interstitial O in amorphous In-Ga-Zn oxide (In:Ga:Zn = 2:1:1), charge 0, as a peroxide ion, with O bonded to Ga at 2.09 Å, In at 2.29 Å, and O bonded to In at 2.18 Å, In at 2.19 Å by r²SCAN (remark: a learned potential made the glass) -> O-O bond length 1.494 Å, highest harmonic wavenumber of the defect's atoms, with the host held 847 cm-1, mean Bader charge of that O -0.72 e
gaseous Hf(OMe)4, name: tetramethoxohafnium by binary-encounter-Bethe (BEB) theory on Hartree-Fock orbitals with an ωB97M-V threshold (remark: not checked against measurements; Hartree-Fock's electronic state may differ from DFT's) -> total electron-impact ionization cross section at 10 eV 0.0912 Å², total electron-impact ionization cross section at 12 eV 0.723 Å², total electron-impact ionization cross section at 15 eV 2.54 Å², total electron-impact ionization cross section at 20 eV 6.54 Å², total electron-impact ionization cross section at 30 eV 13.3 Å², total electron-impact ionization cross section at 50 eV 19.4 Å²
SiFI3* ⟶ SiI3* + F* at the Si-terminated (011) facet of PtSi (lattice constants b < a < c) by harmonic transition-state theory on optB88-vdW//rev-vdW-DF2 (remark: the same calculation in rev-vdW-DF2 missed its lab check on barriers; the path may rise further; only an estimate, as no saddle converged; further bonds break past the saddle) -> log10 of the reaction probability per collision from the gas (300 °C) -0.2
clean rutile SnO2(110) surface, reaction Sn* + SiCl4(g) → [1 Si in Sn's place]* + SnCl4(g) at a top Sn atom (originally bonded to 5 O), A = 1.29 nm² per surface cell by HSE06-D3(BJ)//r²SCAN+rVV10 (remark: not checked against measurements; sensitive to the slab's thickness) -> reaction energy of the conversion -0.35 eV
α-cristobalite SiO2(101) with 4.9 Q³ silanols per nm², ordered monolayer of the silanetriol C7H10O3Si (O-H* + R-Si(OH)3 → O-Si(OH)2R* + H2O, R = benzyl) by optB88-vdW on rev-vdW-DF2 geometries (remark: not checked against measurements; the silanes aren't cross-linked; a small difference, which magnifies errors) -> reaction energy per added molecule (on going from 2.45 to 4.90 per nm², negative if favourable) -1.0 eV
dissociative electron attachment to gas-phase Sb(CF3)Cl2 yielding Sb(CF3)Cl⁻ + Cl by r²SCAN-D4//ωB97X-D3(BJ) (remark: not checked against measurements) -> thermochemical threshold energy at 0 K 1.33 eV
Ru(0001), with a quarter layer of O in hcp hollows (2×2), intact adsorbed tBuOH, coverage 0.99 per nm² by r²SCAN on r²SCAN+rVV10 geometries -> work function with the adsorbate 4.20 eV
amorphous phase of In-Ga-Zn-O with 4:2:3 cation stoichiometry, Zn atom (bonded to 4 O; 3.76 Å from the defect) at interstitial H (charge +1; as a hydroxyl; nearest metals Ga at 2.4 Å, In at 2.7 Å, Ga at 2.8 Å, In at 2.8 Å and In at 2.8 Å) by r²SCAN (remark: such values missed their lab check; a learned potential made the glass) -> quadrupole coupling C_Q of ⁶⁷Zn -22.1 MHz, field-gradient asymmetry η 0.76
O vacancy in the interface region of SiO2 on Si(001), model 2, 5.2 Å deep in the a-SiO2 layer measured from interface 1, bonded to 2 Si by r²SCAN (remark: one site in one model; shallow levels aren't counted) -> stable charge across the gap of Si 0.00 e
amorphous phase of In-Ga-Zn-O with 2:2:1 cation stoichiometry, Ga atom (bonded to 4 O; 3.80 Å from the defect) at interstitial H (charge +1; as a hydroxyl; nearest metals In at 2.6 Å, In at 2.8 Å, In at 2.9 Å, In at 3.0 Å and Ga at 3.1 Å) by r²SCAN (remark: such values missed their lab check; a learned potential made the glass) -> quadrupole coupling C_Q of ⁷¹Ga 19.0 MHz, field-gradient asymmetry η 0.44
Cl adsorbed on clean AlN(10-10), coverage 8.6 nm⁻², reaction 1/2 Cl2(g) → Cl(surface), A = 0.93 nm² per surface cell by RPBE//r²SCAN+rVV10 (remark: not checked against measurements; a rebuilt layer, which a real surface needn't reach) -> mean reaction energy (from zero up to this coverage) -1.16 eV, mean reaction energy (from 6.5 per nm² up to this coverage) 1.03 eV
C-type yttrium sesquioxide, point defect Li(i), most stable configuration on the diffusion path by HSE06 (remark: not checked against measurements) -> relaxation volume (charge +1, Fermi level at the valence band top) 3.7 Å³, relaxation volume (charge +1, Fermi level at the conduction band bottom) 8.3 Å³
single Al adatom on the fcc Al (111) surface, bulk-truncated surface by r²SCAN (remark: not checked against measurements) -> Vineyard attempt frequency 1.9 THz, magnitude of the saddle's imaginary frequency 1.3 THz
bare RuAl(110) surface, surface Al atom (bonded to 6 Ru and 4 Al, and to Cl of the adsorbate; level with the adsorbate-free surface's top heavy atom) beside reacted TiCl4 (split into Cl3Ti (on Al and Ru) and Cl (on Al and Ru)), surface coverage 1.00 nm⁻² by r²SCAN ΔSCF on r²SCAN+rVV10 geometries (remark: its lab check passed, but had no case like this; other products may be lower) -> core-level Al 2p3/2 binding-energy shift (relative to the substrate's own line) 0.80 eV, initial-state part of the Al 2p3/2 shift (relative to the substrate's own line) 0.92 eV, final-state (screening) part of the Al 2p3/2 shift (relative to the substrate's own line) -0.12 eV
amorphous indium zinc oxide with an atomic In:Zn ratio of 1:2, Zn atom (neighbours O at 2.02, 2.04, 2.07, 2.11 and 2.13 Å; nearest metal Zn at 2.81 Å; 3.73 Å from the defect) at interstitial H (charge 0; as H on metal; nearest metals Zn at 1.7 Å, In at 2.1 Å, In at 2.5 Å, Zn at 2.9 Å and Zn at 3.0 Å) by r²SCAN (remark: a learned potential made the glass; the structure isn't a minimum in HSE06; this form is never the stable one in HSE06) -> net s spin on the atom (in its PAW sphere) -0.002 electrons, net p spin on the atom (in its PAW sphere) -0.001 electrons, net d spin on the atom (in its PAW sphere) 0.009 electrons
bare Mo(110) surface, (diisopropylamino)silane adsorbed on a full inhibitor layer of aniline (bound by aniline → C6H6N* + ½ H2; 2.6 per nm²), less one molecule per cell,, at a gas pressure of 10 Pa, in a 1.54 nm² simulation cell by transition-state theory on rev-vdW-DF2//r²SCAN+rVV10 (remark: not checked against measurements; with estimated vibrations) -> log10 of the equilibrium fractional coverage by the intact molecule, ignoring reactions (250 °C) 0.0
amorphous Ta2O5 film surface with an areal OH density of 4.7/nm², reaction O-H* + Ru(EtCp)2 → O-Ru(EtCp)* + EtCpH (Ru(EtCp)2 = bis(ethylcyclopentadienyl)ruthenium) at a full inhibitor layer of butanethiol (bound by BuSH + OH* → C4H9S* + H2O; 3.1 per nm²), slab cell with a surface area of 1.27 nm² by r²SCAN+rVV10 (remark: not checked against measurements; one patch of a glass that a learned potential made; the separated products may be too high; the slab has a lower form) -> reaction energy (from the separated reactants to the separated products) 1.04 eV
bare MgO(100) surface, etch step HBr(g) → Br (on 1 Mg) + H (on 1 O) (HBr splitting its H-Br bond, starting over Mg and O), A = 1.41 nm² per surface cell by HSE06-D3(BJ)//r²SCAN+rVV10 (remark: not checked against measurements) -> reaction energy (from the separated reactants to the product) -1.68 eV
pristine Cu(111), surface Cu atom (bonded to 9 Cu, and to F of the adsorbate; 0.1 Å above the adsorbate-free surface's top heavy atom) beside intact adsorbed AlMe2F, surface coverage 1.14 nm⁻² by PBEsol ΔSCF on r²SCAN+rVV10 geometries (remark: its lab check passed, but had no case like this) -> core-level Cu 2p3/2 binding energy (from the Fermi level, calibrated to one measured line) 932.47 eV, core-level Cu 2p3/2 binding-energy shift (relative to the substrate's own line) -0.34 eV
h-BN-like ZnO with 4.17% Sc and 2.08% compensating vacancies on the cation sublattice, constrained to be planar, zero pressure, one Zn45Sc2O48 SQS by HSE06 on r²SCAN+rVV10 geometries (remark: this method missed its lab check) -> calculated band gap (counting any defect levels) 2.8 eV
gas-phase dissociative electron attachment e⁻ + SeHPh → SeH⁻ + Ph by PBE0-D3(BJ)//ωB97X-D3(BJ) (remark: not checked against measurements) -> thermochemical threshold energy at 0 K 1.06 eV
an isolated pair of neutral Cr and Ge atoms, lowest electronic state found, relative to the separate atoms by scalar-relativistic CCSD(T) (remark: not checked against measurements) -> interaction energy (2 Å apart) -0.315 eV, interaction energy (2.2 Å apart) -1.124 eV
Si(001)-2×1, clean, simulated with four surface dimers per cell, reaction SiH4(g) → SiH3* + H* (dissociative adsorption) at the two atoms of one dimer (bare Si and bare Si), lateral cell area of 1.18 nm² by transition-state theory on r²SCAN+rVV10 (remark: this method missed its lab check on barriers) -> log10 of the rate of crossing the barrier in s⁻¹ (from the gas at 1 Torr, per free site, 400 °C) 3.8, log10 of the rate of crossing the barrier in s⁻¹ (from the gas at 1 Torr, per free site, 600 °C) 3.6, log10 of the rate of crossing the barrier in s⁻¹ (from the gas at 1 Torr, per free site, 800 °C) 3.5, log10 of the rate of crossing the barrier in s⁻¹ (from the gas at 1 Torr, per free site, 1000 °C) 3.5, log10 of the rate constant of crossing the barrier in s⁻¹ (from the adsorbed state, 400 °C) 10.4, log10 of the rate constant of crossing the barrier in s⁻¹ (from the adsorbed state, 600 °C) 10.7
the reaction CH3CH2CH3* → CH3CH2CH2* + H* on Si-terminated hexagonal MoSi2(10-11) by RPBE//rev-vdW-DF2 (remark: not checked against measurements) -> reaction energy (each species adsorbed separately) -0.01 eV